rev-vdW-DF2//r2SCAN+rVV10 gives the reaction Zr* + 4 F* + 2 Zn(C2H5)2(g) → Zr vacancy + ZrF2(C2H5)2(g) + 2 ZnF(C2H5)(g) at a top Zr atom (originally bonded to 6 F) on β-ZrF4(-111) (1.80 nm² cell) (remark: r2SCAN+rVV10 missed its lab check on which materials etch) a ΔE_rxn per atom removed (overall reaction) of 4.39 eV. rev-vdW-DF2//r2SCAN+rVV10 gives the reaction Al* + 3 F* + 3 HI(g) → AlI3(g) + 3 HF(g) at the added Al atom (originally bonded to 5 F) on α-AlF3(01-12) with an added AlF3 monomer (cell area 1.92 nm²) (remark: r2SCAN+rVV10 missed its lab check on which materials etch) a ΔE_rxn per atom removed (overall reaction) of 3.86 eV. ωB97M-V//r2SCAN+rVV10 gives the reaction Al* + 3 F* + 2 NH3(g) → Al vacancy + AlF3(NH3)2(g) at a top Al atom (originally bonded to 3 O and 3 F) on fluorinated alpha-Al2O3(0001), 15.3 F/nm² (cell area 1.37 nm²) (remark: not checked against measurements) a ΔE_rxn per atom removed (overall reaction) of 1.96 eV. r2SCAN+rVV10 gives the reaction Hf* + 4 F* + 4 CH4(g) → Hf vacancy + Hf(CH3)4(g) + 4 HF(g) at a top Hf atom (originally bonded to 5 F and 1 O) on amorphous-phase HfO2, θ(F) = 6.7 nm⁻² (cell area 1.19 nm²) (remark: this method missed its lab check on which materials etch; one patch of a glass that a learned potential made; the surface is metastable, as it has a lower form) a ΔE_rxn per atom removed (overall reaction) of 14.17 eV. rev-vdW-DF2//r2SCAN+rVV10 gives the reaction Y* + 3 F* + 3 H2(g) → Y vacancy + YH3(g) + 3 HF(g) at a top Y atom (originally bonded to 8 F) on YF3(010) (cell area 1.66 nm²) (remark: r2SCAN+rVV10 missed its lab check on which materials etch) a ΔE_rxn per atom removed (overall reaction) of 13.00 eV. RPBE//r2SCAN+rVV10 predicts that the reaction Sn* + 4 F* + SiH4(g) → Sn vacancy + SnHF3(g) + SiH3F(g) at a top Sn atom (originally bonded to 5 O and 1 F) on fluorinated rutile SnO2(110) surface with F coverage of 9.3 nm⁻² (cell area 1.29 nm²) (remark: r2SCAN+rVV10 missed its lab check on which materials etch; sensitive to the slab's thickness) has a ΔE_rxn per atom removed (overall reaction) of 1.74 eV. r2SCAN+rVV10 predicts that the reaction Mg* + 2 Cl* + 2 N2H4(g) → Mg vacancy + MgCl2(N2H4)2(g) at a top Mg atom (originally bonded to 5 Cl) on MgCl2(10-14) (cell area 1.56 nm²) (remark: not checked against measurements) has a ΔE_rxn per atom removed (overall reaction) of 0.60 eV. rev-vdW-DF2//r2SCAN+rVV10 gives the etch reaction Rh(s) + 2 HCl(g) + 2 CO(g) → RhCl2(CO)2(g) + H2(g) of Rh (bulk) (Fm-3m) (remark: only r2SCAN+rVV10 has a lab check's verdict) a ΔE_rxn per atom removed (overall reaction) of -0.38 eV.